Computed values

tetragonal Ni₂Rh₄Ti₂B (I4/mmm, tetragonal)
functional: DFT-PBEsol
density of states within about 0.2 eV of the Fermi level: 0.643 states/eV per atom
shear modulus (Hill average): 97.14 GPa
Young's modulus (Hill average): 257.1 GPa
elastic constant C11: 405.0 GPa
elastic constant C12: 157.5 GPa
elastic constant C13: 178.4 GPa

tetragonal Hf₂Si (I4/mcm, tetragonal), +2.4% isotropic strain within the (001) plane
functional: DFT-PBEsol
remark: doubtful
density of states within about 0.2 eV of the Fermi level: 0.368 states/eV per atom

tetragonal HfSc₄Mg₃ (P4/mmm, tetragonal)
functional: DFT-r2SCAN
density of states within about 0.2 eV of the Fermi level: 0.933 states/eV per atom

orthorhombic TaSnGe₂ (Pmc2₁, orthorhombic)
functional: DFT-HSE06
density of states within about 0.2 eV of the Fermi level: 0.296 states/eV per atom

orthorhombic Al₄Ga₃InLa₂ (Amm2, orthorhombic), +0.8% axial strain in the [001] direction
functional: DFT-HSE06
density of states within about 0.2 eV of the Fermi level: 0.441 states/eV per atom
energy relative to the unstrained cell: 0.308 meV/atom
uniaxial stress, positive in tension: 0.557 GPa

tetragonal Zn₂Ti₃Hf (P4mm, tetragonal), with the lattice vectors of HfTi₃Cu₂
functional: DFT-r2SCAN
density of states within about 0.2 eV of the Fermi level: 0.862 states/eV per atom
Drude plasma energy (mean over directions): 3.955 eV
Drude plasma energy (in the basal plane): 4.192 eV
Drude plasma energy (along c): 3.434 eV
resistivity times mean free path, ρλ (mean over directions): 10.84 10⁻¹⁶ Ω m²
resistivity times mean free path, ρλ (in the basal plane): 9.661 10⁻¹⁶ Ω m²

tetragonal Cu₂Sr (I4₁/amd, tetragonal)
functional: DFT-HSE06
density of states within about 0.2 eV of the Fermi level: 0.353 states/eV per atom

TiO (P-62m)
functional: SCAN
density of states within about 0.2 eV of the Fermi level: 0.109 states/eV per atom

ZrNiSi4 (R-3m)
functional: MS0
remark: doubtful: the average over energy may be far from the value at the Fermi level itself, and can even change the other way
density of states within about 0.2 eV of the Fermi level: 0.245 states/eV per atom

1T-TaSe2 (P-3m1)
functional: LDA (VWN)
density of states within about 0.2 eV of the Fermi level: 0.535 states/eV per atom
mean Fermi velocity: 5.101 10⁵ m/s

tetragonal PdGe (P4/nmm, tetragonal)
functional: DFT-HSE06
density of states within about 0.2 eV of the Fermi level: 0.191 states/eV per atom
mean Fermi velocity: 9.265 10⁵ m/s

tetragonal WZrGeSi₃ (P4mm, tetragonal)
functional: DFT-r2SCAN
density of states within about 0.2 eV of the Fermi level: 0.256 states/eV per atom
Drude plasma energy (mean over directions): 4.807 eV
Drude plasma energy (in the basal plane): 5.372 eV
Drude plasma energy (along c): 3.407 eV
resistivity times mean free path, ρλ (mean over directions): 16.30 10⁻¹⁶ Ω m²
resistivity times mean free path, ρλ (in the basal plane): 13.15 10⁻¹⁶ Ω m²

tetragonal CaGeN (P4/nmm, tetragonal)
functional: DFT-PBEsol
density of states within about 0.2 eV of the Fermi level: 0.172 states/eV per atom

tetragonal Al₅Cu₄Ru (P4/mmm, tetragonal)
functional: SOGGA
density of states within about 0.2 eV of the Fermi level: 0.208 states/eV per atom

Nb5Ru (P4/mmm)
functional: DFT-r2SCAN
density of states within about 0.2 eV of the Fermi level: 0.766 states/eV per atom
Drude plasma energy (mean over directions): 6.428 eV
Drude plasma energy (in the basal plane): 7.018 eV
Drude plasma energy (along c): 5.046 eV
resistivity times mean free path, ρλ (mean over directions): 7.938 10⁻¹⁶ Ω m²
resistivity times mean free path, ρλ (in the basal plane): 6.548 10⁻¹⁶ Ω m²

La2Ag3AuSi4 (C222), at 3 GPa
functional: HSE12
density of states within about 0.2 eV of the Fermi level: 0.180 states/eV per atom

orthorhombic MnMo₂Ta (Immm, orthorhombic)
functional: DFT-r2SCAN
density of states within about 0.2 eV of the Fermi level: 0.585 states/eV per atom
mean Fermi velocity: 5.938 10⁵ m/s

cubic BiRu₂Mn (Fm3̄m, cubic)
functional: DFT-HSE06
density of states within about 0.2 eV of the Fermi level: 0.311 states/eV per atom
spin polarisation near the Fermi level: 50.07 %
shear modulus (Hill average): 97.63 GPa
Young's modulus (Hill average): 249.2 GPa
elastic constant C11: 305.3 GPa
elastic constant C12: 126.1 GPa

monoclinic ZrLaBa₂O₆ (C2/m, monoclinic)
functional: TPSS
density of states within about 0.2 eV of the Fermi level: 1.074 states/eV per atom

A15 W, ε_biax = +1.5% in the (001) plane, all other strains zero
functional: mBEEF
density of states within about 0.2 eV of the Fermi level: 0.302 states/eV per atom
energy relative to the unstrained cell: 16.71 meV/atom
mean in-plane stress, positive in tension: 11.29 GPa

rhombohedral HgZrTe₂ (R3̄m, rhombohedral)
functional: DFT (LDA)
density of states within about 0.2 eV of the Fermi level: 0.239 states/eV per atom
mean Fermi velocity: 4.240 10⁵ m/s

WV3C4 (Pmm2)
functional: AM05
density of states within about 0.2 eV of the Fermi level: 0.922 states/eV per atom

cubic Ga₇Au (Fm3̄m, cubic)
functional: DFT-HSE06
density of states within about 0.2 eV of the Fermi level: 0.276 states/eV per atom

tetragonal Ir₂YMg₂ (I4/mmm, tetragonal)
functional: DFT-r2SCAN
density of states within about 0.2 eV of the Fermi level: 0.351 states/eV per atom